Calculated properties

As measured, CuTeBr (I41/amd) has an optical gap of 1.4 eV (single crystal, 298 K, spectral reflectance). We ran HSE06 on tetragonal CuTeBr (space group P4₁22) and found that its theoretical electronic band gap is 1.7 eV.

When Hf2ZrB4P (space group P-6m2) is calculated with r²SCAN, the mass density is 9.11 g cm⁻³, the signed distance to the hull of all other phases (positive above) is 134 meV/atom, the cohesive energy Ec is 6.88 eV atom⁻¹ and the N(EF) is 0.20 per eV per atom.

We ran r²SCAN on orthorhombic CaB₃O₅(OH) (space group Pna2₁) and found that its shear elastic modulus is 54 GPa and its Young's modulus (Y) is 139 GPa.

We ran Boltzmann equation in PET-MAD, on a structure that the potential relaxed and DFT didn't on triclinic TlPbCuSiO₄ (space group P-1) (temperature: 300) and found that its directionally averaged lattice contribution to the thermal conductivity at 300 K (MLFF + BTE) is 0.54 W/(m K), its κph at 300 K along the most thermally conductive direction, from the BTE using a machine learning potential (MLP) is 0.70 W/(m K), its κL along the lowest-κ direction at 300 K (MLIP, BTE) is 0.38 W/(m K), its κph anisotropy ratio (max/min, 300 K, MLFF + BTE) is 1.81, its average isotopically pure lattice thermal conductivity at 300 K (BTE, machine-learning potential) is 0.55 W/(m K) and its mean relative phonon linewidth at 300 K (BTE, machine-learning potential) is 5.54 %.

As measured, LiGe (I41/a) has a density of 3.75 g/cm³. When orthorhombic LiGe (space group Imma) is calculated with r²SCAN, the mass density is 3.89 g cm⁻³, the cohesive energy Ec is 2.94 eV atom⁻¹ and the N(EF) is 0.189 per eV per atom.

We ran r²SCAN on SrGa2P2 (space group R-3m) and found that its average volume per atom is 22 Å3/atom.

We ran r2SCAN+U on cubic FePt₁₂O₁₆ (space group Fm-3) (remark: the magnetic order is undecided) and found that its maximum local magnetic moment is 4.02 Bohr magnetons, its saturation magnetic polarisation Js is 0.16 T, its spin polarization ratio at the Fermi energy (absolute value) is 5 % and its energy by which FM order is favored over the best competing order is 0.0 meV per magnetic atom.

When orthorhombic Cs₂CuVTe₃S (space group Pbcm) is calculated with r²SCAN, the magnetic moment is 0.0 μB/atom.